compound; space group; system; method; remark; result; measured
C11b WSi2; -; (1 0 0)-oriented surface, 4.8 Å thick; WC; -; electronic density of states near the Fermi level (within about 0.2 eV) 0.862 states/eV per atom; -
ordered InP0.5As0.5; P3m1, #156; (11-20)-oriented surface, 6.3 Å thick; revPBE; -; electron affinity χ 4.0 eV; -
sinoite (Si2N2O); -; (1 1 0)-oriented surface, 18.8 Å thick; PBE; -; ionization potential 6.8 eV; -
CsTlP2S6; Imm2, #44; (1 0 0)-oriented surface, 10.6 Å thick; PBEsol; -; ionization potential 5.7 eV; -
NaBiSeTe; R3m, #160; -; PBE; without LO-TO splitting; ω_max(Γ) 147 1/cm; -
diamond-cubic Ge; Fd-3m, #227; substitutional P atom, doped with 3.12% phosphorus; PBE; -; calculated E_LUMO − E_HOMO 0.000 eV; -
magnesium beryllium oxide (MgBe3O4); Cm, #8; -; MACE-MPA-0 (machine-learned potential); -; bulk modulus 172 GPa; -
lonsdaleite (C); P63/mmc, #194; neutral vacancy, 72-atom simulation cell; r2SCAN; -; "mean outward displacement of first-shell atoms from the defect site 0.116 Å; maximum change in position of a host atom 0.119 Å"; -
W3MoS4Te4; Pm, #6; neutral S vacancy (site 1 of 4), 24-atom simulation cell; r2SCAN+rVV10; -; electronic density of states near the Fermi level (within about 0.4 eV) 0.286 states/eV per atom; -
wurtzite AlN; -; neutral N self-interstitial, 48-atom simulation cell; HSE06@PBE; -; "calculated largest eigenvalue gap in the neighborhood of the Fermi level 2.195 eV; calculated E_LUMO − E_HOMO 2.049 eV; net spin magnetic moment per cell 1 μ_B; maximum local spin moment 0.207 μ_B"; undoped AlN (2H, P63mc): band gap 6.2 eV (300 K)
NaLiH4N2; Fdd2, #43; -; PBE+D3(BJ); -; m_h* (harmonic average over directions) 1.257 m_e; -
InGaAsSb; P3m1, #156; (11-20)-oriented surface, 4.4 Å thick; PBEsol; doubtful: it includes the strain energy of another functional's geometry; surface energy σ 0.4 J m⁻²; -